Q: What does r2SCAN with HSE06 band edges give for the point defect As_O in B-tantalum pentoxide [C2/c, no. 15] (site 8f at 0.11 0.45 0.97) (remark: further charges may be stable)?
A: The PL FWHM (300 K, hole capture, initial charge -1) is 0.56 eV.

Q: What does r2SCAN with HSE06 band edges give for the point defect V_Sb in tetragonal SrMgSbF [P4/nmm, no. 129]?
A: The PL FWHM (300 K, hole capture, initial charge 0) is 0.34 eV.

Q: What does r2SCAN+rVV10 with HSE06 band edges give for Zn vacancy in MgZnSe2 [R3m]?
A: The 300 K emission peak width (FWHM) for capture of a CBM electron by the -1 charge state is 0.37 eV.

Task: estimate the r2SCAN with HSE06 band edges result for the point defect S_Cd in orthorhombic CdBeS₂ [Pna2₁, no. 33].
Answer: PL FWHM (300 K, hole capture, initial charge -1) 0.49 eV

Task: estimate the r2SCAN with HSE06 band edges result for the point defect Ti_Ta in monoclinic Sr₂InTaO₆ [C2/m, no. 12] (remark: further charges may be stable).
Answer: 300 K emission peak width (FWHM) for capture of a CBM electron by the 0 charge state 0.69 eV

Q: What does r2SCAN with HSE06 band edges give for the point defect Mg_Li in monoclinic Li₃NbO₄ (lithium orthoniobate) [P2/c, no. 13] (site 2e at 0 0.63 0.25)?
A: The PL FWHM (300 K, hole capture, initial charge 0) is 0.73 eV.

Task: estimate the r2SCAN with HSE06 band edges result for the point defect Be_B in rhombohedral Ca₃(BO₃)₂ (calcium orthoborate) [R-3c, no. 167] (remark: further charges may be stable).
Answer: 300 K emission peak width (FWHM) for capture of a CBM electron by the 0 charge state 0.80 eV

Task: estimate the r2SCAN with HSE06 band edges result for Pm on Ga's site in GaAlF6 [R-3].
Answer: 300 K emission peak width (FWHM) for capture of a CBM electron by the +1 charge state 1.01 eV

Task: estimate the r2SCAN with HSE06 band edges result for Ag vacancy in SrAgAsO4 [Cmcm] (remark: further charges may be stable).
Answer: 300 K emission peak width (FWHM) for capture of a CBM electron by the 0 charge state 0.67 eV

Task: estimate the r2SCAN with HSE06 band edges result for the point defect La_Sc in monoclinic La₂ScAlO₆ [P2₁/c, no. 14] (remark: further charges may be stable).
Answer: 300 K emission peak width (FWHM) for capture of a CBM electron by the +1 charge state 0.75 eV

Q: What does r2SCAN with HSE06 band edges give for the point defect Zr_La in double perovskite La₂MgGeO₆?
A: The PL FWHM (300 K, hole capture, initial charge 0) is 0.66 eV.

Q: What does r2SCAN with HSE06 band edges give for Eu on In's site in PtIn6Ge2O9 [Fm-3m]?
A: The PL FWHM (300 K, hole capture, initial charge 0) is 0.40 eV.

Q: What does r2SCAN with HSE06 band edges give for Bi on Mg's site in BiMg2O2(PO4) [Pnma] (site 4c at 0.41 0.25 0.8) (remark: further charges may be stable)?
A: The PL FWHM (300 K, hole capture, initial charge -1) is 0.61 eV.

Task: estimate the r2SCAN with HSE06 band edges result for the point defect V_Ta in monoclinic AlTaO₄ (aluminum tantalate) [C2/m, no. 12].
Answer: PL FWHM (300 K, hole capture, initial charge -2) 0.69 eV

Task: estimate the hybrid DFT (HSE06) result for interstitial Cr in 4H-SiC [P63mc].
Answer: 300 K emission peak width (FWHM) for capture of a CBM electron by the +2 charge state 0.44 eV

Q: What does r2SCAN with HSE06 band edges give for Ir on Hf's site in HfO2 [Pca21] (remark: further charges may be stable)?
A: The 300 K emission peak width (FWHM) for capture of a CBM electron by the 0 charge state is 0.63 eV.

Task: estimate the DD-RSH-CAM result for the point defect Rh_Si in α-silicon nitride (site 6c at 0.08 0.51 0).
Answer: 300 K emission peak width (FWHM) for capture of a CBM electron by the 0 charge state 0.71 eV

Q: What does r2SCAN with HSE06 band edges give for the point defect W_N in orthorhombic Sr₃WN₄ [Pmn2₁, no. 31] (site 4b at 0.2 0.69 0.55) (remark: further charges may be stable)?
A: The 300 K emission peak width (FWHM) for capture of a CBM electron by the +2 charge state is 0.49 eV.

Q: What does r2SCAN+rVV10 with HSE06 band edges give for the point defect Fe_Ge in monoclinic LaInGeS₄ [P2₁, no. 4]?
A: The PL FWHM (300 K, hole capture, initial charge -2) is 0.37 eV.

Task: estimate the r2SCAN with HSE06 band edges result for Li on Ca's site in Ca2V2O7 [C2/m].
Answer: 300 K emission peak width (FWHM) for capture of a CBM electron by the 0 charge state 0.70 eV

Q: What does r2SCAN+rVV10 with HSE06 band edges give for the point defect N_Se in monoclinic Sr₂Si₂Se₅ [P2₁/c, no. 14] (site 4e at 0.09 0.08 0.94) (remark: further charges may be stable)?
A: The 300 K emission peak width (FWHM) for capture of a CBM electron by the 0 charge state is 0.44 eV.

Q: What does r2SCAN with HSE06 band edges give for the point defect W_Sb in trigonal Sr₃Ga₃SbSi₂O₁₄ [P321, no. 150]?
A: The PL FWHM (300 K, hole capture, initial charge 0) is 0.74 eV.

Q: What does r2SCAN with HSE06 band edges give for F on O's site in YCuW2O8 [P-1] (site 2i at 0.49 0.27 0.07)?
A: The PL FWHM (300 K, hole capture, initial charge 0) is 0.55 eV.

Q: What does r2SCAN with HSE06 band edges give for N on O's site in YScO2(O2) [Cm] (site 2a at 0.78 0 0.66)?
A: The 300 K emission peak width (FWHM) for capture of a CBM electron by the 0 charge state is 0.73 eV.